At the r2SCAN meta-GGA level, Mg2Cu3P (P6_3/mmc) shows a mean imaginary part of the interband dielectric function from 800 to 2500 nm of 37. According to r2SCAN meta-GGA, LaNiPdSi2 (I-4m2) has a shear modulus of 60.9 GPa, a Young's modulus of 158 GPa, a Poisson's coefficient ν of 0.29, a density ρ of 6.90 g/cm^3, a modulus of hydrostatic compression of 127 GPa and an A^U of 0.21. At the r2SCAN+rVV10 level, Sc(ClO4)2(OH)·H2O (P21/c) shows a shear modulus of 12.2 GPa, a Young's modulus of 30.8 GPa, a Poisson's coefficient ν of 0.26, a density ρ of 2.53 g/cm^3, a modulus of hydrostatic compression of 17.9 GPa and an A^U of 1.5. According to r2SCAN meta-GGA, TiFePtGa (F-43m) has a reflectivity at 450 nm of 54 %, a reflectivity at 550 nm of 48 %, a reflectivity at 633 nm of 48 % and a reflectivity at 650 nm of 49 %. According to r2SCAN+rVV10, NiPt3O8 (R-3m) has a C11 of 364 GPa, a C12 of 105 GPa, a C13 of 32.9 GPa, a C33 of 58.1 GPa, a C44 of 15.5 GPa and a C14 of 3.4 GPa. At the r2SCAN meta-GGA level, SrCaCuF6 (P-31c) shows a m_e* of 49.00 mₑ. According to r2SCAN meta-GGA, Nb2Rh5Ga (Pbam) has a Ga 4p orbital occupancy per atom of 2.3 and an occupied Ga 4p band centre relative to E_F of -4.02 eV. At the r2SCAN+rVV10 level, RbYbInTe3 (Cmcm) shows a Rb-site V_zz of 0.87 ×10²¹ V/m², an EFG asymmetry parameter η at the Rb site of 0.45, an absolute value of the nuclear quadrupole coupling constant of rubidium of 2.82 MHz, a highest Rb NQR frequency of 1.46 MHz, an In-site V_zz of -7.96 ×10²¹ V/m² and an EFG asymmetry parameter η at the In site of 0.81. According to r2SCAN meta-GGA, BaMg2Pb2 (P4/nmm) has a C11 of 59.1 GPa, a C12 of 26.7 GPa, a C13 of 22.7 GPa, a C33 of 65.6 GPa, a C44 of 21.0 GPa and a C66 of 21.3 GPa. According to r2SCAN meta-GGA, Ba3MgPt2O9 (P63/mmc) has a density of states at the Fermi level of 0.40 per eV per atom. At the r2SCAN+U level, V9O22 (P2_1/m) shows an E_form of -2.28 eV per atom. According to r2SCAN meta-GGA, ScPt3Al2 (P6_3/mmc) has a shear modulus of 79.4 GPa, a Young's modulus of 206 GPa, a Poisson's coefficient ν of 0.30, a density ρ of 11.9 g/cm^3, a modulus of hydrostatic compression of 171 GPa and an A^U of 0.06. At the r2SCAN+rVV10 level, C13H13ClN4O6 (P-1) shows a m_e* of 18.00 mₑ. According to r2SCAN+U, Co3(AsO4)2 (P2_1/c) has a bulk-to-shear modulus ratio of 2.35, a v_l of 5.82 km/s, a speed of sound (transverse waves) of 3.03 km/s, a Debye velocity of 3.39 km/s, a Debye temperature (Θ_D) of 442 K and a κ_L,min of 1.3 W/(m K). According to r2SCAN+rVV10, Cd3In2Br8 (C2/m) has an electron density-of-states effective mass of 0.70 mₑ, an effective DOS N_c (T = 300 K) of 1.5e+19 cm⁻³, a splitting between the lowest and second-lowest conduction bands of 0.22 eV, a m_h* of 1.2 mₑ, a valence-band density-of-states effective mass of 2.9 mₑ and an effective density of states in the valence band at 300 K of 1.2e+20 cm⁻³. At the r2SCAN meta-GGA level, EuZnSi (P6_3/mmc) shows a C11 of 151 GPa, a C12 of 26.4 GPa, a C13 of 32.4 GPa, a C33 of 75.7 GPa and a C44 of 46.5 GPa. At the r2SCAN+U+rVV10 level, Li2Mn2Cl7 (C2/m) shows an E_form of -1.57 eV per atom. According to HSE06 hybrid DFT, Ba9Ge4O (I4/m) has a calculated minimum vertical gap between the valence and conduction bands of 0.56 eV and a calculated E_g (with SOC) of 0.44 eV. According to r2SCAN+U, NiReF6 (R-3) has an E_form of -2.33 eV per atom. At the r2SCAN meta-GGA level, NaSbP2S6 (P2_1) shows an electron effective mass along b of 1.8 mₑ, a conduction-band effective mass at 11° from [10−1] of 5.4 mₑ and a conduction-band effective mass at 10° from [101] of 8.9 mₑ. According to HSE06 hybrid DFT, Rb3BiCl6 (P2_1/c) has a calculated band gap of 5.11 eV. At the r2SCAN meta-GGA level, SrCaCu4Al2 (P-6m2) shows a K_0 of 60 GPa. According to r2SCAN+rVV10, CsKAgP (P21/m) has an average QTAIM charge of Cs of 0.68 e, an average QTAIM charge of K of 0.76 e, an average QTAIM charge of Ag of -0.18 e and an average QTAIM charge of P of -1.26 e. At the r2SCAN+U level, Ca2NiPtO6 (P2_1/c) shows a C44 of 82.6 GPa, a C55 of 59.2 GPa, a C66 of 43.8 GPa, a C15 of 4.4 GPa, a C25 of 2.4 GPa and a C35 of -1.1 GPa.